DFT results

## HgZn2STe2 [Imm2]
r2SCAN meta-GGA results
hole effective mass (harmonic mean over directions): 0.177 m_e

## Cu2ScLaO2Te2 [P4mm]
r2SCAN meta-GGA results
hole effective mass (harmonic mean over directions): 0.436 m_e

## CdPbSrO2Br2 [Cm]
DFT (PBEsol) results
remark: doubtful
hole effective mass (harmonic mean over directions): 1.740 m_e

## CdBi2PbO6 [R3]
DFT (PBEsol) results
remark: doubtful
hole effective mass (harmonic mean over directions): 2.970 m_e

## GaInZnTe2Se2 [C2]
PBEsol+U+D3(BJ)-ATM results
hole effective mass (harmonic mean over directions): 0.154 m_e
G_Hill: 20.92 GPa
E_VRH: 53.45 GPa
maximum zone-centre phonon frequency ω_max of the modelled cell: 231.9 cm⁻¹
mixing energy relative to ZnIn2Te2Se2 and ZnGa2Te2Se2 in the C2 structure: 5.399 meV/atom
ν_VRH: 0.278

## ordered Mg0.4Cd0.2Zn0.4Te [I-4m2]
r2SCAN meta-GGA results
hole effective mass (harmonic mean over directions): 0.354 m_e

## ZnRuK2C6N6 [Fm-3m]
r2SCAN meta-GGA results
hole effective mass (harmonic mean over directions): 1.830 m_e

## CsRbZn2P2 [P-3m1]
mTASK results
hole effective mass (harmonic mean over directions): 0.264 m_e

## RbBeSb [P-6m2]
DFT (PBEsol) results
hole effective mass (harmonic mean over directions): 0.306 m_e
G_Hill: 23.47 GPa
E_VRH: 56.81 GPa
second-order elastic constant C11: 92.06 GPa
second-order elastic constant C12: 24.50 GPa

## ordered AlP0.25As0.25Sb0.5 [R3m]
r2SCAN meta-GGA results
hole effective mass (harmonic mean over directions): 0.267 m_e

## BaAg2GeCl6 [R3]
r2SCAN+rVV10+SOC results
remark: doubtful
hole effective mass (harmonic mean over directions): 1.847 m_e

## InZn2LiO4 [I-42m]
r2SCAN+D3(BJ) results
hole effective mass (harmonic mean over directions): 0.720 m_e

## KIrSe2 [R3m]
rev-vdW-DF2 results
hole effective mass (harmonic mean over directions): 0.959 m_e
G_Hill: 31.51 GPa
E_VRH: 80.36 GPa
second-order elastic constant C11: 127.6 GPa
second-order elastic constant C12: 47.08 GPa

## Lu2CaO4 [Fd-3m]
AM05 results
remark: doubtful
hole effective mass (harmonic mean over directions): 1.689 m_e

## CsNbOBrCl3 [P1]
r2SCAN-L results
remark: doubtful
hole effective mass (harmonic mean over directions): 2.807 m_e

## BiSbTe2I2 [Pm]
rVV10 results
hole effective mass (harmonic mean over directions): 0.565 m_e
G_Hill: 12.81 GPa
E_VRH: 32.73 GPa
ν_VRH: 0.277

## ZrHf2S2Se4 [P3m1]
SCAN+rVV10 results
hole effective mass (harmonic mean over directions): 0.280 m_e

## ZnK4Sb2 [R-3m]
DFT (PBEsol) results
remark: doubtful
hole effective mass (harmonic mean over directions): 1.629 m_e

## CuZnSr4O6 [C2/m]
r2SCAN meta-GGA results
remark: doubtful
hole effective mass (harmonic mean over directions): 1.979 m_e

## HgNaSbO4 [I-4]
r2SCAN meta-GGA results
hole effective mass (harmonic mean over directions): 4.281 m_e

## PbLi2Br4 [C2/m]
LAK results
hole effective mass (harmonic mean over directions): 1.058 m_e

## AgLiZnTe2 [P3m1]
r2SCAN meta-GGA results
hole effective mass (harmonic mean over directions): 0.336 m_e

## Mg2ZnSn3O6 [Fmm2]
r2SCAN meta-GGA results
remark: doubtful
hole effective mass (harmonic mean over directions): 0.831 m_e

## Pb3SrO4 [Cmmm]
mBJ results
remark: doubtful
hole effective mass (harmonic mean over directions): 0.207 m_e

## CdKSbBr6 [P312]
DFT-LDA results
remark: doubtful
hole effective mass (harmonic mean over directions): 1.957 m_e

## Sc2ZnGeN4 [I-4]
mBJ results
remark: doubtful
hole effective mass (harmonic mean over directions): 3.856 m_e

## ordered Al0.5In1.5O3 [R3]
r2SCAN+rVV10 results
remark: doubtful
hole effective mass (harmonic mean over directions): 2.687 m_e

## SnCdPb3Te5 [R3m]
rev-vdW-DF2 results
hole effective mass (harmonic mean over directions): 0.156 m_e

## Cd5ZnTe4Se2 [Cm]
r2SCAN meta-GGA results
hole effective mass (harmonic mean over directions): 0.266 m_e

## ordered Na3GaAs1.5P0.5 [Cm]
AM05 results
hole effective mass (harmonic mean over directions): 0.823 m_e

## Mg2V2O7 (magnesium pyrovanadate) [C2/m]
DFT (PBEsol) results
hole effective mass (harmonic mean over directions): 2.033 m_e
G_Hill: 43.31 GPa
E_VRH: 115.0 GPa
ν_VRH: 0.327
polycrystalline longitudinal elastic wave velocity v_l: 7.162 km/s

## HgCu2SiSe2Te2 [C2]
MGGAC results
hole effective mass (harmonic mean over directions): 0.285 m_e